Computed values

PET-OMat-S (machine-learned potential) predicts that V5Ge (#65) has a bulk modulus of 177 GPa.
HSE06+D3(BJ) predicts that elemental phosphorus (#38) (-1% biaxial strain in the (001) plane) has a calculated band gap of 1.49 eV. In experiments on unstrained P (black phosphorus, orthorhombic, Cmce), the band gap is 0.34 eV (direct, bulk, approximate).
r2SCAN predicts that AuMgBi (R-3m) has a density of states within about 0.2 eV of the Fermi level of 0.429 states/eV per atom, a shear modulus (Hill average) of 14.62 GPa, a Young's modulus (Hill average) of 40.67 GPa, a Poisson's ratio (Hill average) of 0.391, a longitudinal speed of sound in a polycrystal of 2.928 km/s and a transverse speed of sound in a polycrystal of 1.240 km/s.
PBEsol gives Ti4ZnInN2 (#187) (remark: without LO-TO splitting) a top optical phonon of 614 cm-1.